compound	space group	system	functional	result
Pb3Bi2S6	C2/m	Al substituting for Pb (site 3 of 3), 16.7% Al	r²SCAN	calculated largest spacing between adjacent energy levels near the Fermi level 0.933 eV; calculated energy of the lowest unoccupied state relative to the highest occupied state 0.000 eV
Al3PAs2	Cmc21	(100) surface, 11.9 Å film	HSE	E<sub>vac</sub> − E<sub>VBM</sub> 6.0 eV